We ran r²SCAN+D3(BJ) on Nb substituting for Zr (4-fold site) in Zr3TiO8 in I-42m (1 in 12) and found that its computed largest energy gap near the Fermi level is 3.177 eV and its computed energy separation between the highest filled and lowest empty states is 0.352 eV. When an I_Te center (site 2 of 3) in ordered WSe1.25Te0.75 in P3m1 (11.1% I) is calculated with r2SCAN, the computed largest energy gap near the Fermi level is 0.450 eV and the computed energy separation between the highest filled and lowest empty states is 0.000 eV. When ordered Ge1.5Si1.5N4 in Cc is calculated with HSE06@PBE, the computed largest energy gap near the Fermi level is 4.630 eV and the computed energy separation between the highest filled and lowest empty states is 4.630 eV. When a S_N center (next to 2 Ge and 1 Si) in GeSiN2O in P2_1 (8.33% S) is calculated with PBE, the computed largest energy gap near the Fermi level is 1.599 eV and the computed energy separation between the highest filled and lowest empty states is 0.592 eV. We ran PBE on SrAu2O4 in I41/a and found that its computed largest energy gap near the Fermi level is 1.632 eV and its computed energy separation between the highest filled and lowest empty states is 1.632 eV. When a neutral H_i center in Cs3SbAsI9 in P3m1 (28-atom cell) is calculated with LDA, the computed largest energy gap near the Fermi level is 0.727 eV and the computed energy separation between the highest filled and lowest empty states is 0.000 eV. We ran HSE03 on a P_Te center (site 4 of 5) in ordered Pb2ZnSe0.5Te2.5 in Pm (10% P) and found that its computed largest energy gap near the Fermi level is 0.514 eV and its computed energy separation between the highest filled and lowest empty states is 0.000 eV. We ran HSE06@PBE on a neutral O vacancy (site 2 of 3) in NaLiTaNbO6 in C2 (30-atom cell) and found that its computed largest energy gap near the Fermi level is 3.554 eV and its computed energy separation between the highest filled and lowest empty states is 2.188 eV.